Q: What does HSE06 on r²SCAN+rVV10 geometries give for B-doped wurtzite AlN with B on 8.33% of cation sites ((0001) film, -2% biaxial strain, one Al44B4N48 SQS) (remark: this method missed its lab check)?
A: The theoretical bandgap (counting any defect levels) is 6.03 eV.

Q: What does r2SCAN meta-GGA give for P substituting for Al at the Σ5 (310)[001] symmetric tilt grain boundary in θ-CuAl2 (substituting for Al 2.4 Å from the boundary plane, one solute atom per 0.91 nm²) (remark: not checked against measurements)?
A: The impurity segregation energy with respect to a substitutional lattice site in bulk CuAl2 (negative if bound) is -0.04 eV.

Task: estimate the a collision-limit estimate on ωB97M-V//PBE0-D3(BJ) result for the gas-phase reaction [IrCl(cod)]2 → 2 IrCl(cod) (cod: 1,5-cyclooctadiene) (remark: not checked against measurements).
Answer: upper-limit estimate of log10(k∞ / s⁻¹) at T = 200 °C -6.7, upper-limit estimate of log10(k∞ / s⁻¹) at T = 300 °C -1.9 and upper-limit estimate of log10(k∞ / s⁻¹) at T = 400 °C 1.5

Task: estimate the HSE06 on r²SCAN geometries result for an O atom (bonded to 1 In and 2 Ga; 3.11 Å from the defect) at an O vacancy holding two H (charge 0; as two H on metals; the missing O was bonded to 1 In and 3 Zn; nearest metals Zn at 1.8 Å, In at 2.1 Å, Zn at 2.1 Å, Zn at 2.6 Å and Zn at 3.5 Å) in amorphous InGaZnO_x (In/Ga/Zn molar ratio 1/1/2) (remark: such values missed their lab check; a learned potential made the glass).
Answer: C_Q (e²qQ/h) of ¹⁷O -4.34 MHz

Q: What does r2SCAN meta-GGA give for a Ga atom (bonded to 5 O; 3.48 Å from the defect) at an O vacancy holding two H (charge 0; as two H on metals; the missing O was bonded to 1 Ga and 2 Zn; nearest metals Zn at 1.5 Å, Zn at 2.7 Å, Zn at 2.8 Å, Zn at 3.5 Å and Ga at 3.5 Å) in amorphous-phase InGaZnO4 (remark: such values missed their lab check; a learned potential made the glass; the structure isn't a minimum in HSE06; includes a lasting rearrangement of the glass)?
A: The ⁷¹Ga quadrupolar coupling constant C_Q is -13.3 MHz and the EFG asymmetry parameter η is 0.75.

Q: What does r²SCAN+rVV10 give for layered hexagonal (held flat) AlN with B on 4.17% of the cation sites (clamped to the wurtzite phase's (0001) plane at -1% biaxial strain, one quasi-random Al46B2N48 cell)?
A: The effective coordination number around Al is 3.3, the average bond length of Al is 1.795 Å, the effective coordination number around B is 3.0, the average bond length of B is 1.479 Å, the effective coordination number around N is 3.2 and the average bond length of N is 1.763 Å.

Task: estimate the PBEsol + Landauer transport result for the Al-rich APB on (1 0 0) with R = 1/2[1 -1 1] in CsCl-type RhAl (remark: the same calculation in r2SCAN missed its lab check on pure metals' clean boundaries).
Answer: ASR (area-specific resistance) 1.21 fΩ m², mean reflection coefficient for electrons 36.9 % and area-normalized Landauer conductance 0.3036 ×10¹⁵ S/m²

Q: What does PBEsol on HSE06 geometries give for a vacancy on the O sublattice (V_O) in B4 ZnO (charge +1, spin 1/2, about C3v symmetry, nucleus: O with 4 Zn at 1.97 Å, 4.9 Å from the atom with the most spin, mean of 6 alike) (remark: this charge is never the stable one)?
A: The isotropic part of the ¹⁷O hyperfine tensor is -2.17 MHz, the oxygen-17 anisotropic hyperfine constant b, defined by A∥ = a + 2b is -0.31 MHz, the nuclear quadrupole coupling constant of ¹⁷O is 0.03 MHz and the atomic spin population (Voronoi partitioning) is 0.003 electrons.

Q: What does r2SCAN meta-GGA give for migration of the C interstitial in monoclinic HfO2 (path: the lowest for long-range travel within one plane, charge -2) (remark: not checked against measurements)?
A: The migration barrier is 2.10 eV.

Task: estimate the LAK + Boltzmann transport with a constant mean free path result for SrZn5 (space group No. 62) (r2SCAN-optimized geometry with lattice parameters b < c < a) (remark: the same calculation in r2SCAN missed its lab check).
Answer: Hall carrier density at 295 K from the absolute value of the average Hall coefficient 1.54 ×10²² cm⁻³ and Hall mobility at 295 K divided by the mean free path in nm 2.00 cm²/Vs

Q: What does transition-state theory on rev-vdW-DF2//r²SCAN+rVV10 give for the reaction [C5H7O2]* + MoF6 → F* + [C5H7O2]MoF5* at a full inhibitor layer of acetylacetone (enol) (bound by Hacac → C5H7O2* + ½ H2; 3.4 per nm²) on bare (100) face of TiN (surface cell area 1.78 nm², p = 10 Pa) (remark: not checked against measurements; each molecule is taken to wait as the bound ion; from a constrained structure, not a true saddle; its electronic state is in doubt; the adsorbed precursor is ionized, so this holds only at about one per cell; the final products' energy is unknown; with estimated vibrations)?
A: The log10 of the net rate per site in s⁻¹ at 250 °C, ignoring competing reactions is -19.3, the log10 of the net rate per site in s⁻¹ at 400 °C, ignoring competing reactions is -12.5 and the log10 of the net rate per site in s⁻¹ at 550 °C, ignoring competing reactions is -9.6.

Q: What does DD-PBE0 give for a self-trapped hole center in the peroxide configuration (q = +2) in amorphous In-Ga-Zn oxide (3:2:1 cation ratio) (in the few-Å vicinity of a VBM O atom, initially threefold coordinated (Zn 1.89 Å, Zn 1.95 Å, In 2.00 Å)) (remark: a learned potential made the glass; not checked against measurements, and a related check on crystals missed; one site in one model)?
A: The Ec − ε(0/2+) is 2.04 eV and the ε(0/2+) − Ev is 1.35 eV.

Q: What does PBEsol on rescaled r²SCAN geometries give for N trapped at a vacancy in Ti (space group P63/mmc) (N next to 6 Ti, including the vacancy's formation, N taken from NH3 with release of H2) (remark: not checked against measurements; a site further from the vacancy may bind it more)?
A: The E_sol (no ZPE) is -0.61 eV and the ZPE-corrected solution energy (ZPE from r2SCAN) is -1.02 eV.

Task: estimate the HSE06 on r²SCAN geometries result for a Ga atom (neighbours O at 1.82, 1.83, 1.84 and 1.88 Å; nearest metal Zn at 2.99 Å; 4.72 Å from the defect) at an O vacancy (charge +1; the missing O was bonded to 3 Ga; nearest metals Ga at 1.8 Å, Ga at 2.0 Å, Ga at 2.1 Å, Zn at 3.3 Å and Zn at 3.6 Å) in a-Ga-Zn-O (cation ratio Ga:Zn = 1:1) (remark: a learned potential made the glass; this form is never the stable one in HSE06).
Answer: s-like net spin within the atom's PAW radius 0.003 electrons, l = 1 projected spin population in the atom's PAW augmentation sphere 0.003 electrons and d component of the site-projected spin magnetisation (PAW sphere) 0.001 electrons

Q: What does PBEsol + Boltzmann transport with a constant mean free path give for Y3Ru (space group No. 62) (r²SCAN geometry, c < a < b setting) (remark: not checked against measurements)?
A: The transverse orbital magnetoresistance Δρ/ρ at Bλ = 100 T nm (averaged over three axes) is 4.5 %, the transverse orbital magnetoresistance Δρ/ρ at Bλ = 1000 T nm (averaged over three axes) is 100 %, the orbital Δρ/ρ (B ∥ I, three-axis average, Bℓ = 100 T nm) is 2.5 % and the orbital Δρ/ρ (B ∥ I, three-axis average, Bℓ = 1000 T nm) is 42 %.

Q: What does PBEsol ΔSCF on HSE06 geometries give for an N atom (bonded to 3 Si at 1.72 to 1.79 Å; 0.0 Å from the defect's centre; 5.1 Å into the amorphous Si3N4 from the interface) at an N dangling bond (backed by three Si) (charge -1; 5.1 Å into the amorphous Si3N4 from the interface) in a stack of Si(111) with an overlayer of Si3N4 (remark: atoms' shifts narrowly missed their lab check; one small model of the interface)?
A: The core-level shift (CLS) of N 1s from its mean binding energy inside the pristine (defect-free) amorphous Si3N4 is -0.60 eV, the N 1s initial-state shift with respect to the average binding energy in the interior of the amorphous Si3N4 without the defect is -0.53 eV and the N 1s binding energy shift arising from final-state effects, relative to the average line inside the amorphous Si3N4 in the absence of the defect is -0.07 eV.

Q: What does scalar-relativistic PBE0 give for an isolated pair of neutral Mn and Os atoms (lowest electronic state found, head-on collision, by centre-of-mass energy) (remark: not checked against measurements)?
A: The r_min(E = 300 eV) is 0.847 Å, the r_min(E = 1000 eV) is 0.640 Å and the r_min(E = 3000 eV) is 0.4628 Å.

Q: What does transition-state theory on r²SCAN+rVV10 give for the reaction Hf(OtBu)4 → C16H35HfO4* + H* (by C-H scission; Hf(OtBu)4 = tetrakis(tert-butoxo)hafnium) at a full inhibitor layer of butanethiol (bound by BuSH → C4H9S* + ½ H2; 5.7 per nm²) on pristine Ru(0001) (surface cell area 1.57 nm², p = 10 Pa) (remark: not checked against measurements; from a constrained structure, not a true saddle; the final products' energy is unknown; the inhibitors move aside, over an unknown barrier; with estimated vibrations)?
A: The log10 of the net rate per site in s⁻¹ at 150 °C, ignoring competing reactions is -50.0, the log10 of the net rate per site in s⁻¹ at 250 °C, ignoring competing reactions is -41.6 and the log10 of the net rate per site in s⁻¹ at 350 °C, ignoring competing reactions is -35.8.

Q: What does r2SCAN meta-GGA give for AlN (space group No. 186) (wurtzite, (11-22)[11-2-3] shear, all other stress components relaxed)?
A: The smallest aluminum–nitrogen separation at maximum stress between atoms that were neighbours at zero strain is 1.88 Å and the length of the longest original Al–N bond at the stress maximum is 1.91 Å.

Task: estimate the r²SCAN ΔSCF on r²SCAN+rVV10 geometries result for a C atom (bonded to O and 2 C, and to Si of the surface) of intact adsorbed hexafluoroacetylacetone (enol) on bare Si(100) slab with p(2×2) dimer buckling (areal coverage of 0.85 per square nanometer) (remark: not checked against measurements).
Answer: C 1s BE shift from the C site in an isolated Hhfac molecule coordinated to O and 2 C (adjacent non-hydrogen atoms at 1.31, 1.36 and 1.52 Å) -2.86 eV, initial-state part of the C 1s shift (relative to C bonded to O and 2 C in gaseous Hhfac, 1.31, 1.36 and 1.52 Å from its heavy neighbours) -0.91 eV and final-state (screening) part of the C 1s shift (relative to C bonded to O and 2 C in gaseous Hhfac, 1.31, 1.36 and 1.52 Å from its heavy neighbours) -1.95 eV

Task: estimate the HSE06 on r²SCAN geometries result for an In atom (bonded to 5 O at 2.08 to 2.23 Å) (the higher in coupling of 2 such) in amorphous InGaZnO_x (In/Ga/Zn molar ratio 3/1/2) (pristine structure from quench run 1) (remark: such values missed their lab check, which had only other elements; a learned potential made the glass).
Answer: ¹¹⁵In NQCC (C_Q) 267 MHz

Task: estimate the r²SCAN ΔSCF on r²SCAN+rVV10 geometries result for a Se atom (bonded to Si and 2 Ni of the surface) of reacted H2Se (split into Se (on Ni and Si) and 2 × H (on Si)) on clean NiSi(010) (Pnma setting, b the shortest axis) (areal coverage of 0.89 per square nanometer) (remark: its lab check passed, but had no case like this; the thin slab distorts; the surface is metastable, as it has a lower form; its calibration, in a metal, may not carry over; other products may be lower).
Answer: Se 3d5/2 XPS peak position on a Fermi-referenced binding-energy scale calibrated with one measured line 53.69 eV

Task: estimate the DFT (PBEsol) result for polar orthorhombic (Pca21) ZrO2 with Mg on 3.12% of the cation sites and compensating vacancies on 1.56% of the O sites ((111) film at +1% biaxial strain, one quasi-random Zr31MgO63 cell, uniform polarization reversal through the tetragonal structure) (remark: the same calculation in r2SCAN+rVV10 missed its lab check; real films switch at far lower fields).
Answer: intrinsic Ec from the steepest slope of the path (forward) 8.0 MV/cm and intrinsic coercive field from max. dE/dP along the path, backward switching 6.1 MV/cm

Q: What does ωB97X-D3(BJ) give for the gas-phase reaction MoOCl4 + Si(OSiH3)3 → MoOCl3 + SiCl(OSiH3)3 (second reactant: a molecular model of an E′ centre, which is a threefold Si with an unpaired electron; surface modeled: silica)?
A: The bond length r(Mo–Cl) (reactant 1, reacting bond) is 2.27 Å, the first-reactant Mayer bond order for the Mo–Cl bond that undergoes reaction is 1.09 and the Hirshfeld charge of Mo in the first reactant is 0.82 e.

Task: estimate the RPBE on rescaled r²SCAN geometries result for Al3Sc (space group No. 221) (remark: not checked against measurements).
Answer: bulk ballistic G/A along [001] (T = 300 K) 0.574 ×10¹⁵ S/m²

Q: What does PW6B95-D3(BJ)//ωB97X-D3(BJ) give for the reactant complex of the gas-phase addition MoO2F2 + N2H4 → MoO(NH2NH)(OH)F2 (singlet) (remark: not checked against measurements)?
A: The H − H(separated reactants) at 298 K is -93.5 kJ mol⁻¹.

Task: estimate the RPBE on rescaled r²SCAN geometries result for a free-standing 1.36 nm thick (110) film of WSi2 (space group I4/mmm) (6 atomic layers, 300 K, current along [1-10]) (remark: not checked against measurements).
Answer: ballistic electrical conductance per unit width with a rigid -0.2 eV shift of the Fermi level 7.33 G₀/nm, ballistic electrical conductance per unit width with a rigid -0.1 eV shift of the Fermi level 7.48 G₀/nm, ballistic electrical conductance per unit width with a rigid +0.1 eV shift of the Fermi level 7.82 G₀/nm and ballistic electrical conductance per unit width with a rigid +0.2 eV shift of the Fermi level 7.86 G₀/nm

Task: estimate the harmonic transition-state theory on r²SCAN+rVV10//rev-vdW-DF2 result for SiH3(a) → SiH2(a) + H(a) on CoSi2(110)-Co/Si (remark: the same calculation in rev-vdW-DF2 missed its lab check on barriers).
Answer: decadic logarithm of the forward rate coefficient in s⁻¹ at 200 °C 12.1, decadic logarithm of the forward rate coefficient in s⁻¹ at 300 °C 12.3, decadic logarithm of the forward rate coefficient in s⁻¹ at 400 °C 12.5 and log10 of the reverse rate constant in s⁻¹ at 300 °C, per site at unit coverages 10.9

Q: What does a mean-field microkinetic model on r²SCAN+rVV10//rev-vdW-DF2 (worse than guessing on published processes) give for plasma-free ALD of iridium on (111)-oriented iridium from successive doses of [(η⁵-C5H4Et)Ir(CO)2], HI and H2 (doses: 10 Pa for 2 s then 100 Pa for 10 s then 100 Pa for 10 s, with 5 s purges) (remark: this model missed its lab check; the precursor already loosens a ligand as it lands; the model has no sink for the precursor's carbon, so any that stays limits growth; self-limited growth; may be a numerical spike)?
A: The net number of Ir atoms deposited per unit area per cycle at 400 °C is 17 atoms/nm².

Task: estimate the transition-state theory on r²SCAN+rVV10 result for the reaction OH* + H2 → H* + H2O on a-MoO3 surface (4.1 OH nm⁻²) representing the native oxide of molybdenum (surface cell area 1.46 nm², p = 10 Pa) (remark: this method missed its lab check on barriers; a higher saddle may lie on the way; a lower path may exist; one patch of a glass that a learned potential made; other bonds change too).
Answer: log10 of the net rate per site in s⁻¹ at 150 °C, ignoring competing reactions -17.2, log10 of the net rate per site in s⁻¹ at 250 °C, ignoring competing reactions -12.6, log10 of the net rate per site in s⁻¹ at 350 °C, ignoring competing reactions -9.6 and log10 of the net rate per site in s⁻¹ at 450 °C, ignoring competing reactions -7.4

Task: estimate the B2GP-PLYP-D3(BJ)//ωB97X-D3(BJ) result for the gas-phase dissociation GaMe(vinyl) → GaMe + C2H3 (remark: not checked against measurements).
Answer: dissociation energy at 0 K 1.80 eV

Task: estimate the transition-state theory on PBE0-D3(BJ) result for the gas-phase reaction TiF4 + SiH4 → TiHF3 + SiH3F (remark: not checked against measurements).
Answer: log10 of the pseudo-first-order rate coefficient (s⁻¹) at 200 °C under 100 Pa of the co-reactant -8.1, log10 of the pseudo-first-order rate coefficient (s⁻¹) at 300 °C under 100 Pa of the co-reactant -6.0 and log10 of the pseudo-first-order rate coefficient (s⁻¹) at 400 °C under 100 Pa of the co-reactant -4.6